DFT results

Compound & Symmetry & Case & Method & Remark & Result \\
\hline
triclinic Y$_{2}$NiPd$_{7}$P$_{4}$ & P$\bar{1}$ & close pair & r²SCAN+SOC & doubtful: it includes the strain energy of another functional's geometry & interaction energy of the pair (negative for attraction) -0.047 eV \\
Ca3Zn2Si4 & C2/m & - & r2SCAN meta-GGA & - & density of states within about 0.2 eV of the Fermi level 0.263 states/eV per atom \\
rhombohedral RhTe$_{6}$Br$_{3}$ & R$\bar{3}$c & S$_{\mathrm{Br}}$ center, 1 in 12 & GGA-PBEsol & doubtful: the moment doesn't fit the electron count, so bands are partly filled on this k-mesh & net spin moment of the cell 0.562 μB; largest spin moment on one atom 0.103 μB \\
cubic NbCr$_{4}$Ga & F$\bar{4}$3m & Vac$_{\mathrm{Nb}}^{0}$ center, 24-atom cell & BLYP+SOC & - & density of states within about 0.4 eV of the Fermi level 0.901 states/eV per atom \\
Pd7SnP2 & Fmmm & (110) surface, 7.9 Å film & r2SCAN meta-GGA & - & mean distance to the nearest neighbour 2.440 Å; distance between the film's outermost nuclei 5.942 Å; shortest distance between two atoms 2.343 Å \\
monoclinic ZrNbSe$_{4}$ & P2/m & nanosheet, 2 layers & HISS+SOC & doubtful & work function 5.2 eV \\
L10 NiFe & - & Re$_{\mathrm{Ni}}$ center, 12.5% Re & GGA-PBEsol & doubtful & density of states within about 0.4 eV of the Fermi level 0.914 states/eV per atom; spin polarisation near the Fermi level -22.69 %; net spin moment of the cell 21.18 μB; largest spin moment on one atom 2.275 μB \\
orthorhombic FeOs$_{3}$In$_{12}$ & Amm2 & - & PET-OMat-S (machine-learned potential) & - & shear modulus (Hill average) 49.12 GPa; Young's modulus (Hill average) 124.1 GPa; highest zone-centre vibration of the computed cell 242.1 cm⁻¹; energy of mixing from OsIn3 and FeIn3 in the P42/mnm structure 3.815 meV/atom; Poisson's ratio (Hill average) 0.263; longitudinal speed of sound in a polycrystal 4.094 km/s \\
monoclinic Pb$_{7}$S$_{3}$Se$_{4}$ & Cm & As$_{\mathrm{Se}}$ center (site 1 of 4), 1 in 12 & HSE06 hybrid DFT & - & calculated widest gap near the Fermi level 0.555 eV; calculated gap between filled and empty levels 0.000 eV \\
monoclinic SbSeO & C2 & - & HLE17 & - & mean electron effective mass 0.47 m_e \\
orthorhombic TiPtAu$_{7}$ & Imm2 & - & r²SCAN+SOC & doubtful: it includes the strain energy of another functional's geometry & energy of mixing from TiPt8 and TiAu8 in the I4/mmm structure 15.13 meV/atom \\
Hf$_{2}$ZrS$_{2}$Se$_{4}$ & - & nanosheet & r2SCAN meta-GGA & - & ionization energy 6.1 eV \\
orthorhombic CdZn$_{3}$O$_{4}$ & Pmn2$_{1}$ & Ag$_{\mathrm{Cd}}$ center, 1 in 4 & PET-OMat-S (machine-learned potential) & - & substitution energy 2.6 eV \\
Sc$_{5}$Cu$_{4}$Al & - & (101)-cut slab, about 13 Å thick ({510} on the underlying cubic axes) & HSE06 hybrid DFT & - & calculated band gap 0.0 eV \\
rhombohedral Nb$_{24}$Te$_{7}$Br & R3 & close pair & HSE06 hybrid DFT & doubtful: it includes the strain energy of another functional's geometry & interaction energy of the pair (negative for attraction) -0.049 eV \\
tetragonal Zn$_{2}$SnSiN$_{4}$ & I$\bar{4}$ & Sn$_{\mathrm{Zn}}^{0}$ center (site 1 of 2), 40-atom cell, from the pure elements & optB86b-vdW & doubtful: it includes the strain energy of another functional's geometry & formation energy 3.4 eV \\
tetragonal In$_{5}$NP$_{4}$ & I$\bar{4}$ & As$_{\mathrm{P}}$ center, 1 in 16 & HISS & - & calculated widest gap near the Fermi level 1.270 eV; calculated gap between filled and empty levels 1.270 eV \\
tetragonal Zr$_{5}$Te$_{4}$(001) slab & I4/m & 5.7 Å film & HISS & doubtful: it includes the strain energy of another functional's geometry & surface energy 1.1 J/m2 \\
trigonal Hf$_{2}$TaNb$_{3}$C$_{6}$ & P$\bar{3}$m1 & Vac$_{\mathrm{Hf}}^{0}$ center, 36-atom cell, from the pure elements & PET-OMat-S (machine-learned potential) & - & formation energy 6.1 eV \\
Cu9Zn2Ge & P4/mmm & - & r²SCAN+SOC & - & density of states within about 0.4 eV of the Fermi level 0.278 states/eV per atom \\
trigonal TiMo$_{3}$S$_{4}$Se$_{4}$ & P3m1 & Br$_{\mathrm{S}}$ center (site 1 of 4), 1 in 16 & MVS & - & density of states within about 0.4 eV of the Fermi level 0.243 states/eV per atom \\
cubic IrPtSi(110) slab & F$\bar{4}$3m & 9.9 Å film & HSE06 hybrid DFT & doubtful: it includes the strain energy of another functional's geometry & surface energy 2.2 J/m2 \\
rhombohedral Pd$_{2}$NiSn$_{4}$(10$\bar{1}$1) slab & R$\bar{3}$m & 10.8 Å film & r2SCAN meta-GGA & - & mean distance to the nearest neighbour 2.631 Å; distance between the film's outermost nuclei 9.235 Å; shortest distance between two atoms 2.537 Å \\
cubic AgAl & Fd$\bar{3}$m & Zn$_{\mathrm{Al}}$ center, 1 in 16 & GGA-PBEsol & - & substitution energy 0.1 eV \\